r²SCAN gives a neutral Pt vacancy defect in orthorhombic Y$_{4}$PtAu$_{3}$ (space group Pmm2) (32-atom host supercell) an average outward displacement of the defect's nearest neighbors of 0.036 Å and a maximum change in position of a host atom of 0.104 Å.

r²SCAN gives a neutral W interstitial in monoclinic WSn$_{3}$S$_{5}$Se$_{3}$ (space group Cm) (24-atom host supercell) a maximum change in position of a host atom of 0.353 Å.

r²SCAN predicts that the (001) face of tetragonal Au$_{6}$CuIn$_{2}$ (space group P4$_{2}$/mnm) (t$_{film}$ = 8.0 Å) has an electron work function of 4.54 eV.

optB88-vdW predicts that tetragonal ZrTi$_{2}$MoGe$_{2}$ (space group P4mm) has a density of states N(E) averaged over approximately E$_{F}$ ± 0.4 eV of 0.701 states/eV per atom.

r²SCAN predicts that rhombohedral Mg$_{2}$CoZn$_{3}$ (space group R$\bar{3}$m) has a density of states N(E) averaged over approximately E$_{F}$ ± 0.4 eV of 0.439 states/eV per atom.

GGA-PBEsol predicts that tetragonal NiCu$_{2}$Al (space group I4/mmm) has a formation energy of -0.28 eV atom⁻¹.

HSE gives tetragonal TiTaNb$_{2}$N$_{4}$ (space group P4mm) a density of states N(E) averaged over approximately E$_{F}$ ± 0.2 eV of 0.360 states/eV per atom.

HSE03 predicts that the (010) face of orthorhombic RhPtGe$_{2}$ (space group Pmn2$_{1}$) (t$_{film}$ = 5.5 Å) has an electron work function of 4.76 eV.

PET-MAD-S 1.6 (machine-learned potential) predicts that orthorhombic Ta$_{3}$Nb$_{4}$N$_{7}$ (space group Amm2) has a K$_{0}$ of 271 GPa.

GGA-PBEsol gives the (11$\bar{2}$0) face of trigonal ordered AlP$_{0.5}$As$_{0.25}$Sb$_{0.25}$ (space group P3m1) (t$_{film}$ = 8.0 Å) a calculated bandgap energy of 1.19 eV.

GGA-PBEsol gives the (100) face of tetragonal LaCuIrGe$_{2}$ (space group I$\bar{4}$m2) (t$_{film}$ = 6.3 Å) a density of states N(E) averaged over approximately E$_{F}$ ± 0.2 eV of 0.528 states/eV per atom.

rVV10 predicts that a neutral Te-on-Ti antisite (9-fold site) in Ti3Te2 (space group I4/mmm) (45-atom cell, Ti-rich) has a defect formation enthalpy ΔH$_{f}$ of 1.78 eV.

r²SCAN predicts that Al substituting for Ga (site 2 of 3) in Sr2Pt3AuGa4 (space group C222) (1 in 12) has a ΔE$_{sub}$ of -0.29 eV.

DFT-LDA predicts that the (100) face of tetragonal UNi$_{2}$P$_{2}$ (space group I4/mmm) (t$_{film}$ = 5.6 Å) (remark: doubtful) has a surface formation energy of 2.26 J/m^2.

GGA-PBEsol predicts that a Ti atom occupying a Hf lattice site in C14 HfFe$_{2}$ (sublattice concentration 1/12) (remark: doubtful) has a density of states N(E) averaged over approximately E$_{F}$ ± 0.4 eV of 1.002 states/eV per atom, a spin polarization ratio near the Fermi energy of -9.50 %, a total spin moment per cell of 32.51 μB and a largest on-site spin moment of 1.651 μB.

r²SCAN predicts that Pb2BiBr (space group R-3m) has a V/N of 35.0 A^3/atom.